Computed values

With hybrid DFT (HSE06), we obtain for the Y–C complex (Y_Hf–C_O) in m-HfO2 a metastable (4+/3+) thermodynamic transition level above the valence band edge of 1.77 eV, a metastable (4+/3+) thermodynamic transition level below the conduction band edge of 3.91 eV, a metastable (2+/+) thermodynamic transition level above the valence band edge of 3.28 eV, a metastable (2+/+) thermodynamic transition level below the conduction band edge of 2.41 eV, a metastable (+/0) thermodynamic transition level above the valence band edge of 2.95 eV and a metastable (+/0) thermodynamic transition level below the conduction band edge of 2.73 eV.